Relaxed structures from a DFT study of interstitial Zn at the P core of the Lomer edge dislocation in GaP (F-43m)

They can include metastable forms and reference structures, such as a clean host or a free molecule. Learned potentials proposed many of the starting structures, and made any amorphous part.

The defect in the dipole's cell (Ga280P280Zn, charge +1, net moment 1 μB), relaxed in r2SCAN:
561
Lattice="19.1433 -19.3605 -1.9294 19.1434 19.3605 1.9258 0 0 15.4207" pbc="T T T"
Ga 19.181 -17.301 0.003
P 17.378 -15.865 0.002
P 21.193 -15.919 0.001
Ga 19.662 -11.771 0
Ga 23.499 -11.807 0
Ga 15.912 -11.678 0
Ga 12.148 -11.517 -0.001
P 25.495 -10.457 0.001
P 21.598 -10.39 -0.001
P 10.21 -10.263 0
P 14.079 -10.269 -0.001
P 17.82 -10.34 -0.001
Ga 8.293 -6.429 0.002
Ga 12.125 -6.428 0
Ga 15.875 -6.314 -0.002
Ga 19.595 -6.228 -0.001
Ga 23.459 -6.204 -0.004
Ga 31.345 -6.175 0.049
Ga 27.396 -6.133 0.003
P 10.208 -5.179 0.002
P 6.467 -5.027 0.004
P 13.951 -5.027 -0.001
P 17.657 -4.844 -0.001
P 21.465 -4.829 -0.003
P 25.36 -4.763 -0.016
P 33.369 -4.789 0.006
Ga 8.985 -1.209 0.004
Ga 11.425 -1.211 0.002
Ga 5.328 -0.791 0.004
Ga 15.085 -0.792 0.001
Ga 1.483 -0.714 0.005
Ga 18.928 -0.713 0.001
Ga 22.8 -0.665 0
Ga 35.896 -0.669 0.005
Ga 31.972 -0.574 0.015
Ga 26.701 -0.533 -0.01
P 29.394 -4.738 0.073
P 18.795 -18.648 1.928
Ga 21.403 -14.552 1.928
Ga 17.592 -14.507 1.928
P 23.412 -13.204 1.927
P 19.549 -13.138 1.927
P 15.838 -13.002 1.927
Ga 10.21 -8.974 1.928
Ga 14.072 -8.979 1.927
Ga 17.826 -9.001 1.926
Ga 21.604 -8.999 1.925
Ga 25.487 -9.027 1.931
P 8.275 -7.715 1.93
P 12.145 -7.714 1.928
P 15.945 -7.629 1.926
P 19.691 -7.595 1.927
P 23.533 -7.611 1.924
P 27.415 -7.57 1.932
Ga 10.204 -3.905 1.929
Ga 6.566 -3.72 1.932
Ga 13.848 -3.718 1.926
Ga 17.468 -3.488 1.926
Ga 21.284 -3.454 1.924
Ga 25.225 -3.371 1.915
Ga 33.494 -3.383 1.926
Ga 29.367 -3.24 1.926
P 8.459 -2.444 1.931
P 11.953 -2.447 1.93
P 4.918 -2.128 1.93
P 15.498 -2.129 1.928
P 19.28 -2.065 1.926
P 23.138 -2.032 1.922
P 35.57 -2.036 1.927
P 27.145 -1.921 1.898
P 31.568 -1.936 1.927
Ga 7.868 1.831 1.931
Ga 12.543 1.828 1.931
Ga 3.894 2.014 1.931
Ga 16.518 2.014 1.93
Ga 20.375 2.062 1.93
Ga 24.145 2.137 1.938
Ga 34.544 2.123 1.932
Ga 27.699 2.568 1.924
Ga 31.001 2.56 1.92
P 10.206 2.985 1.931
P 5.999 3.327 1.93
P 14.412 3.324 1.931
P 18.363 3.441 1.93
P 22.171 3.505 1.933
P 25.755 3.766 1.927
P 32.945 3.76 1.925
P 29.353 4.11 1.924
Ga 8.271 7.417 1.931
Ga 12.146 7.415 1.933
Ga 16.063 7.548 1.932
Ga 19.897 7.591 1.932
Ga 23.65 7.684 1.929
Ga 27.414 7.845 1.927
P 10.21 8.88 1.933
P 14.07 8.895 1.935
P 17.963 8.968 1.932
P 21.741 9.021 1.93
P 25.483 9.091 1.928
Ga 23.688 13.045 1.93
Ga 16.123 13.139 1.935
Ga 19.973 13.13 1.931
P 18.104 14.527 1.93
P 21.908 14.516 1.929
P 25.355 -4.768 3.848
Ga 26.779 -0.585 3.839
P 24.648 0.788 3.85
Ga 19.177 -17.302 3.854
P 17.374 -15.868 3.854
P 21.191 -15.92 3.854
Ga 19.662 -11.771 3.853
Ga 23.498 -11.808 3.856
Ga 15.911 -11.678 3.854
Ga 12.148 -11.517 3.855
P 25.493 -10.46 3.857
P 21.598 -10.389 3.853
P 10.21 -10.262 3.856
P 14.079 -10.27 3.855
P 17.82 -10.34 3.854
Ga 8.291 -6.428 3.857
Ga 12.125 -6.427 3.855
Ga 15.876 -6.313 3.853
Ga 19.597 -6.226 3.853
Ga 23.453 -6.208 3.851
Ga 27.38 -6.126 3.856
Ga 31.326 -6.13 3.862
P 10.208 -5.179 3.857
P 6.465 -5.027 3.859
P 13.952 -5.027 3.854
P 17.659 -4.844 3.854
P 21.468 -4.828 3.853
P 33.354 -4.777 3.857
P 29.352 -4.654 3.866
Ga 8.987 -1.205 3.858
Ga 11.425 -1.207 3.856
Ga 5.323 -0.791 3.858
Ga 15.092 -0.793 3.855
Ga 1.474 -0.716 3.858
Ga 18.943 -0.716 3.854
Ga 22.827 -0.671 3.851
Ga 35.879 -0.673 3.854
Ga 31.929 -0.582 3.853
P 7.43 0.508 3.857
P 12.984 0.505 3.857
P 3.524 0.667 3.857
P 16.891 0.666 3.856
P 20.765 0.713 3.854
P 34.055 0.783 3.853
P 28.23 1.286 3.851
P 30.472 1.284 3.851
Ga 10.206 4.454 3.859
Ga 6.158 4.713 3.857
Ga 14.255 4.71 3.859
Ga 18.156 4.807 3.858
Ga 21.963 4.86 3.858
Ga 25.66 5.088 3.853
Ga 33.044 5.083 3.852
Ga 29.354 5.356 3.852
P 8.25 5.969 3.858
P 12.165 5.967 3.86
P 16.147 6.151 3.859
P 20.007 6.224 3.858
P 23.722 6.361 3.855
P 27.421 6.564 3.854
P 31.286 6.563 3.853
Ga 10.208 10.322 3.863
Ga 14.088 10.313 3.872
Ga 17.962 10.356 3.86
Ga 21.737 10.359 3.857
Ga 25.49 10.382 3.856
P 16.035 11.737 3.862
P 23.618 11.732 3.857
P 12.164 11.759 3.888
P 19.873 11.763 3.858
Ga 18.282 15.903 3.856
Ga 22.094 15.872 3.857
P 20.281 17.295 3.856
P 18.798 -18.648 5.782
Ga 21.403 -14.553 5.781
Ga 17.592 -14.507 5.779
P 23.411 -13.206 5.782
P 19.549 -13.138 5.78
P 15.839 -13.002 5.781
Ga 10.209 -8.974 5.783
Ga 14.072 -8.978 5.782
Ga 17.826 -9.001 5.781
Ga 21.603 -9 5.781
Ga 25.486 -9.025 5.783
Ga 29.35 -9.034 5.786
P 8.274 -7.715 5.784
P 12.144 -7.715 5.783
P 15.945 -7.628 5.781
P 19.691 -7.595 5.781
P 23.531 -7.612 5.78
P 27.417 -7.563 5.785
Ga 10.204 -3.904 5.784
Ga 6.566 -3.719 5.787
Ga 13.848 -3.718 5.78
Ga 17.469 -3.488 5.781
Ga 21.285 -3.455 5.781
Ga 25.222 -3.374 5.779
Ga 33.486 -3.379 5.783
Ga 29.352 -3.224 5.785
P 8.458 -2.444 5.784
P 11.954 -2.447 5.783
P 4.917 -2.129 5.785
P 15.499 -2.129 5.783
P 19.282 -2.065 5.782
P 23.14 -2.032 5.781
P 35.565 -2.036 5.782
P 27.146 -1.926 5.782
P 31.559 -1.933 5.782
Ga 7.867 1.83 5.784
Ga 12.545 1.827 5.784
Ga 3.892 2.013 5.784
Ga 16.522 2.012 5.783
Ga 20.381 2.059 5.78
Ga 24.163 2.122 5.772
Ga 34.538 2.118 5.778
Ga 27.7 2.565 5.778
Ga 31.002 2.563 5.779
P 10.206 2.983 5.785
P 5.997 3.326 5.784
P 14.415 3.323 5.785
P 18.367 3.438 5.783
P 22.182 3.496 5.779
P 25.757 3.765 5.779
P 32.945 3.762 5.78
P 29.352 4.11 5.78
Ga 8.269 7.415 5.787
Ga 12.144 7.412 5.788
Ga 16.065 7.544 5.789
Ga 19.896 7.592 5.782
Ga 23.65 7.685 5.782
Ga 27.415 7.846 5.781
P 10.207 8.878 5.79
P 14.072 8.887 5.795
P 17.962 8.967 5.786
P 21.741 9.021 5.784
P 25.484 9.092 5.783
Ga 23.685 13.047 5.785
Ga 16.112 13.145 5.786
Ga 19.966 13.132 5.785
P 18.094 14.529 5.784
P 21.902 14.516 5.784
Ga 19.182 -17.301 7.708
P 17.38 -15.864 7.707
P 21.193 -15.919 7.709
Ga 19.661 -11.772 7.708
Ga 23.498 -11.808 7.709
Ga 15.911 -11.679 7.709
Ga 12.148 -11.516 7.71
P 25.493 -10.459 7.71
P 21.596 -10.391 7.708
P 10.209 -10.263 7.711
P 14.079 -10.27 7.709
P 17.82 -10.34 7.708
Ga 8.291 -6.428 7.712
Ga 12.124 -6.427 7.71
Ga 15.875 -6.313 7.708
Ga 19.594 -6.228 7.708
Ga 23.45 -6.21 7.709
Ga 27.374 -6.129 7.716
Ga 31.334 -6.135 7.712
P 10.207 -5.179 7.711
P 6.465 -5.027 7.713
P 13.951 -5.027 7.708
P 17.657 -4.844 7.709
P 21.465 -4.829 7.709
P 25.35 -4.768 7.71
P 33.359 -4.78 7.71
P 29.354 -4.664 7.703
Ga 8.986 -1.206 7.711
Ga 11.424 -1.208 7.709
Ga 5.324 -0.791 7.712
Ga 15.09 -0.793 7.71
Ga 1.476 -0.716 7.712
Ga 18.938 -0.716 7.709
Ga 22.816 -0.669 7.707
Ga 35.884 -0.672 7.707
Ga 26.758 -0.57 7.708
Ga 31.945 -0.576 7.7
P 7.431 0.508 7.712
P 12.982 0.505 7.712
P 3.525 0.667 7.712
P 16.888 0.667 7.711
P 20.758 0.715 7.709
P 24.631 0.798 7.703
P 34.063 0.788 7.706
P 28.229 1.285 7.707
P 30.472 1.281 7.708
Ga 10.205 4.453 7.712
Ga 6.157 4.712 7.712
Ga 14.254 4.709 7.712
Ga 18.155 4.805 7.709
Ga 21.957 4.867 7.696
Ga 25.659 5.089 7.704
Ga 33.045 5.084 7.706
Ga 29.352 5.356 7.708
P 8.248 5.967 7.713
P 12.163 5.965 7.714
P 16.147 6.147 7.713
P 20.003 6.227 7.707
P 23.72 6.361 7.708
P 27.42 6.565 7.708
P 31.285 6.562 7.709
Ga 14.077 10.329 7.715
Ga 17.959 10.356 7.712
Ga 21.735 10.36 7.711
Ga 25.489 10.382 7.71
P 16.031 11.741 7.712
P 23.616 11.732 7.712
P 12.145 11.791 7.716
P 19.87 11.764 7.712
Ga 18.277 15.903 7.712
Ga 22.091 15.872 7.712
P 20.277 17.294 7.711
P 18.809 -18.644 9.638
Ga 21.403 -14.552 9.637
Ga 17.592 -14.507 9.637
P 23.412 -13.204 9.637
P 19.549 -13.139 9.637
P 15.838 -13.002 9.637
Ga 10.209 -8.975 9.638
Ga 14.072 -8.978 9.636
Ga 17.825 -9.001 9.636
Ga 21.602 -9.003 9.635
Ga 25.487 -9.027 9.637
P 8.274 -7.716 9.639
P 12.144 -7.715 9.637
P 15.944 -7.628 9.636
P 19.69 -7.596 9.635
P 23.53 -7.616 9.635
P 27.418 -7.567 9.641
Ga 10.203 -3.906 9.638
Ga 6.567 -3.72 9.641
Ga 13.846 -3.719 9.635
Ga 17.462 -3.489 9.637
Ga 21.268 -3.458 9.638
Ga 25.191 -3.374 9.642
Ga 33.522 -3.387 9.638
Ga 29.431 -3.263 9.643
P 8.459 -2.444 9.637
P 11.952 -2.447 9.637
P 4.92 -2.128 9.64
P 15.494 -2.128 9.639
P 19.27 -2.063 9.639
P 23.114 -2.027 9.639
P 35.584 -2.034 9.638
P 31.609 -1.932 9.629
Ga 7.868 1.83 9.639
Ga 12.54 1.827 9.639
Ga 3.895 2.014 9.639
Ga 16.512 2.014 9.637
Ga 20.364 2.064 9.631
Ga 34.548 2.127 9.628
Ga 24.116 2.17 9.59
Ga 27.694 2.567 9.63
Ga 31.003 2.566 9.631
P 10.205 2.984 9.64
P 5.999 3.326 9.639
P 14.409 3.324 9.64
P 18.356 3.442 9.638
P 22.15 3.521 9.625
P 25.751 3.769 9.632
P 32.947 3.763 9.635
P 29.348 4.109 9.638
Ga 8.27 7.415 9.64
Ga 12.144 7.413 9.64
Ga 16.064 7.545 9.638
Ga 19.897 7.59 9.637
Ga 23.648 7.684 9.636
Ga 27.413 7.845 9.636
P 10.208 8.879 9.641
P 14.07 8.891 9.637
P 17.962 8.966 9.639
P 21.74 9.02 9.638
P 25.482 9.091 9.637
Ga 23.685 13.046 9.639
Ga 16.116 13.142 9.64
Ga 19.968 13.131 9.639
P 18.096 14.528 9.64
P 21.903 14.516 9.639
P 27.082 -1.896 9.66
Ga 31.358 -6.171 11.547
Ga 26.472 -0.465 11.545
P 24.489 0.881 11.543
Ga 19.183 -17.3 11.567
P 17.38 -15.864 11.567
P 21.194 -15.918 11.566
Ga 19.662 -11.772 11.565
Ga 23.499 -11.807 11.565
Ga 15.912 -11.678 11.565
Ga 12.148 -11.516 11.565
P 25.495 -10.458 11.566
P 21.597 -10.391 11.564
P 10.209 -10.264 11.566
P 14.079 -10.269 11.564
P 17.82 -10.34 11.564
Ga 8.292 -6.429 11.567
Ga 12.124 -6.428 11.565
Ga 15.874 -6.314 11.563
Ga 19.593 -6.229 11.563
Ga 23.452 -6.213 11.563
Ga 27.395 -6.13 11.572
P 10.208 -5.179 11.566
P 6.467 -5.027 11.569
P 13.95 -5.027 11.564
P 17.655 -4.844 11.565
P 21.462 -4.831 11.565
P 25.35 -4.774 11.564
P 33.377 -4.783 11.567
P 29.399 -4.718 11.554
Ga 8.983 -1.21 11.566
Ga 11.424 -1.212 11.565
Ga 5.329 -0.791 11.568
Ga 15.079 -0.793 11.565
Ga 1.486 -0.715 11.567
Ga 18.911 -0.714 11.564
Ga 22.748 -0.672 11.562
Ga 35.905 -0.669 11.562
Ga 32.002 -0.568 11.56
P 7.434 0.509 11.567
P 12.974 0.506 11.568
P 3.53 0.669 11.567
P 16.872 0.671 11.566
P 20.721 0.725 11.564
P 34.092 0.803 11.561
P 28.206 1.277 11.564
P 30.477 1.285 11.564
Ga 10.205 4.454 11.568
Ga 6.158 4.713 11.567
Ga 14.252 4.711 11.568
Ga 18.151 4.808 11.566
Ga 21.957 4.867 11.564
Ga 25.654 5.088 11.563
Ga 33.045 5.084 11.564
Ga 29.351 5.359 11.564
P 8.249 5.97 11.568
P 12.163 5.968 11.569
P 16.143 6.152 11.568
P 20.002 6.227 11.566
P 23.718 6.362 11.565
P 27.417 6.563 11.564
P 31.285 6.563 11.563
Ga 10.209 10.323 11.568
Ga 14.088 10.316 11.562
Ga 17.963 10.354 11.567
Ga 21.737 10.358 11.566
Ga 25.489 10.381 11.565
P 16.037 11.737 11.566
P 23.617 11.731 11.566
P 12.161 11.769 11.554
P 19.873 11.762 11.566
Ga 18.291 15.901 11.568
Ga 22.097 15.871 11.567
P 20.286 17.295 11.566
Ga 29.055 -1.591 11.956
P 18.806 -18.645 13.495
Ga 21.404 -14.552 13.494
Ga 17.593 -14.507 13.495
P 23.413 -13.204 13.493
P 19.549 -13.138 13.493
P 15.839 -13.001 13.493
Ga 10.21 -8.975 13.493
Ga 14.072 -8.978 13.492
Ga 17.826 -9.001 13.492
Ga 21.604 -9.001 13.492
Ga 25.489 -9.025 13.494
P 8.274 -7.715 13.495
P 12.144 -7.715 13.493
P 15.945 -7.628 13.491
P 19.691 -7.595 13.492
P 23.533 -7.615 13.492
P 27.424 -7.569 13.497
Ga 10.203 -3.908 13.494
Ga 6.57 -3.721 13.497
Ga 13.843 -3.72 13.491
Ga 17.452 -3.49 13.492
Ga 21.244 -3.455 13.491
Ga 25.145 -3.36 13.475
Ga 33.592 -3.389 13.5
P 8.461 -2.444 13.495
P 11.949 -2.447 13.494
P 4.926 -2.127 13.496
P 15.488 -2.127 13.493
P 19.254 -2.061 13.492
P 23.078 -2.025 13.488
P 35.625 -2.031 13.493
P 31.713 -1.925 13.508
P 26.928 -1.804 13.452
Ga 7.869 1.831 13.495
Ga 12.539 1.828 13.496
Ga 3.896 2.015 13.496
Ga 16.511 2.015 13.496
Ga 20.362 2.065 13.498
Ga 34.547 2.127 13.498
Ga 24.122 2.164 13.521
Ga 27.696 2.566 13.495
Ga 31 2.565 13.497
P 10.205 2.985 13.496
P 6 3.327 13.495
P 14.408 3.325 13.497
P 18.354 3.444 13.496
P 22.153 3.517 13.498
P 25.752 3.768 13.492
P 32.945 3.762 13.492
P 29.348 4.112 13.49
Ga 8.271 7.417 13.496
Ga 12.146 7.415 13.496
Ga 16.062 7.548 13.496
Ga 19.897 7.59 13.495
Ga 23.648 7.684 13.494
Ga 27.413 7.844 13.492
P 10.21 8.88 13.497
P 14.069 8.896 13.497
P 17.962 8.967 13.496
P 21.74 9.02 13.494
P 25.482 9.091 13.493
Ga 23.688 13.045 13.495
Ga 16.127 13.139 13.494
Ga 19.975 13.129 13.494
P 18.107 14.527 13.495
P 21.909 14.516 13.494
Zn 29.912 -3.587 13.57
P 7.434 0.509 15.423
P 12.978 0.506 15.423
P 3.529 0.669 15.424
P 16.882 0.669 15.423
P 20.746 0.719 15.422
P 24.599 0.821 15.433
P 34.077 0.794 15.426
P 28.224 1.285 15.418
P 30.471 1.27 15.415
Ga 10.206 4.455 15.424
Ga 6.159 4.713 15.423
Ga 14.253 4.711 15.425
Ga 18.151 4.808 15.425
Ga 21.957 4.866 15.429
Ga 25.657 5.088 15.422
Ga 33.045 5.084 15.42
Ga 29.351 5.357 15.419
P 8.25 5.97 15.424
P 12.164 5.969 15.425
P 16.144 6.153 15.425
P 20.002 6.228 15.425
P 23.719 6.362 15.421
P 27.418 6.565 15.42
P 31.285 6.563 15.418
Ga 10.216 10.325 15.425
Ga 14.081 10.325 15.427
Ga 17.963 10.355 15.424
Ga 21.737 10.358 15.423
Ga 25.49 10.381 15.421
P 16.037 11.739 15.425
P 23.618 11.732 15.422
P 12.157 11.785 15.434
P 19.874 11.763 15.423
Ga 18.318 15.898 15.423
Ga 22.107 15.871 15.422
P 20.301 17.297 15.422
